According to MACE-MPA-0 (machine-learned potential), Pt5Pd4 (Immm) has a cell volume per atom of 16 Å^3/atom.
According to r2SCAN, the neutral V_Zn defect (site 2 of 2) in Mg3HgZn2Te6 (P3m1, #156) (36-atom cell, from the pure elements) has a ΔEf of 2.9 eV.
At the SevenNet-0 (machine-learned potential) level, Ta2CrMo2Fe (C2/m) shows a bulk elastic modulus of 206 GPa.
According to LDA, In3AlAs2Sb2 (Amm2, #38) (remark: doubtful: the k-points may have missed a band edge, or a crossing of bands) has a calculated energy of the lowest unoccupied state relative to the highest occupied state of 0.121 eV.